Calculated properties

r²SCAN run on Ba4LaO5 (I4), (130) surface finished: γ_surf = 0.41 J m-2